Simulation summary

tetragonal Y2ZnGa8 in P4/mmm, #123 / r2SCAN / unscreened Drude plasma frequency ħω_p 5.77 eV / lowest unscreened intraband plasma energy over electric-field directions 5.03 eV / lowest plasmon frequency 14.00 eV / −ε′/ε″ (633 nm) 0.52 / solar absorptivity of the opaque material 25 % / daylight transmittance of a 10 nm film 13 %
tetragonal BaAg2GeAs in I4mm, #107 / r2SCAN / unscreened Drude plasma frequency ħω_p 4.03 eV / lowest unscreened intraband plasma energy over electric-field directions 3.82 eV / lowest plasmon frequency 11.87 eV / solar absorptivity of the opaque material 55 % / daylight transmittance of a 10 nm film 38 % / width of the hyperbolic region 0.01 eV